Simulation summary

Q: What does r2SCAN give for Ge4S2Se5Te in P3m1 (remark: doubtful: it includes the strain energy of another functional's geometry)?
A: The ΔEf is -0.12 eV per atom.

Task: estimate the MACE-MPA-0 (machine-learned potential) result for AgGaGe5 in P4/mmm.
Answer: ΔEf 0.25 eV per atom

Q: What does HSE06 give for PtAlPb in F-43m?
A: The ΔEf is -0.49 eV per atom.

Q: What does PET-MAD-S 1.6 (machine-learned potential) give for RbNaBr2 in P4/nmm?
A: The ΔEf is -1.93 eV per atom.

Q: What does MACE-MPA-0 (machine-learned potential) give for Zn2AlBiO6 in R3?
A: The ΔEf is -1.72 eV per atom.

Task: estimate the WC result for Sc2TeS in P6_3/mmc.
Answer: ΔEf -1.69 eV per atom

Q: What does PET-OMAD-S (machine-learned potential) give for CuCd2AlS4 in I-4?
A: The ΔEf is -0.73 eV per atom.

Q: What does SCAN+rVV10 give for In2Ga3P3S3 in Pmm2 (remark: doubtful: it includes the strain energy of another functional's geometry)?
A: The ΔEf is -0.57 eV per atom.

Q: What does PET-MAD-S 1.6 (machine-learned potential) give for KLiHgF6 in P312?
A: The ΔEf is -1.96 eV per atom.

Task: estimate the TM result for YIn2S3 in P-3m1.
Answer: ΔEf -1.08 eV per atom

Task: estimate the PBEsol result for Zr3BN in R32.
Answer: ΔEf -1.01 eV per atom

Q: What does HSE06 give for RuCu4 in I4/mmm (remark: doubtful: it includes the strain energy of another functional's geometry)?
A: The ΔEf is 0.17 eV per atom.

Task: estimate the LDA result for K2NiF4-type Rb2MgF4 in I4/mmm (remark: doubtful: it includes the strain energy of another functional's geometry).
Answer: ΔEf -3.36 eV per atom

Q: What does MACE-MPA-0 (machine-learned potential) give for Pb2TiSiO6 in P4/mmm?
A: The ΔEf is -2.19 eV per atom.

Q: What does PET-OMat-S (machine-learned potential) give for Sr2Pt2InSi in P4mm?
A: The ΔEf is -0.69 eV per atom.

Task: estimate the r2SCAN result for HfZrIr4Ga2 in Cmmm.
Answer: ΔEf -0.86 eV per atom

Q: What does PET-OMAD-S (machine-learned potential) give for half-Heusler NbIrGe?
A: The ΔEf is -0.59 eV per atom.

Task: estimate the r2SCAN result for Rh2CuZn3 in Cmmm.
Answer: ΔEf -0.39 eV per atom

Q: What does r2SCAN+D3(BJ)+SOC give for RbCsSc2Se4 in P-6m2?
A: The ΔEf is -1.88 eV per atom.

Q: What does r2SCAN+rVV10 give for YFe2SiP in I4mm?
A: The ΔEf is -0.76 eV per atom.

Q: What does LDA give for Hf3PtSe8 in P-3m1 (remark: doubtful: it includes the strain energy of another functional's geometry)?
A: The ΔEf is -1.08 eV per atom.

Task: estimate the LDA result for CsTlHgS2 in P2/c (remark: doubtful: it includes the strain energy of another functional's geometry).
Answer: ΔEf -0.57 eV per atom

Q: What does LDA give for YPt2Ag in I4/mmm?
A: The ΔEf is -0.78 eV per atom.

Task: estimate the r2SCAN result for Cd2SbAsS4Br2 in Cm.
Answer: ΔEf -0.62 eV per atom

Task: estimate the SOGGA result for SrZn2F6 in P-31m.
Answer: ΔEf -2.80 eV per atom

Q: What does BEEF-vdW give for Co3Ga2Al in P4/mmm?
A: The ΔEf is -0.37 eV per atom.

Q: What does MS1 give for TiCr3Al2 in P4/mmm (remark: doubtful: it includes the strain energy of another functional's geometry)?
A: The ΔEf is -0.06 eV per atom.

Q: What does rVV10 give for TaNb3Ti2C3 in P3m1 (remark: doubtful: it includes the strain energy of another functional's geometry)?
A: The ΔEf is -0.53 eV per atom.

Q: What does PBEsol give for Zr2Pt3In2 in R-3m?
A: The ΔEf is -0.74 eV per atom.

Q: What does SevenNet-l3i5 (machine-learned potential) give for Ba2Sr2AsBiO in Imm2?
A: The ΔEf is -1.52 eV per atom.

Task: estimate the optB88-vdW result for SrPdCuZn in R3m.
Answer: ΔEf -0.44 eV per atom

Task: estimate the PBEsol result for Ti2CdN in Cmcm.
Answer: ΔEf -1.09 eV per atom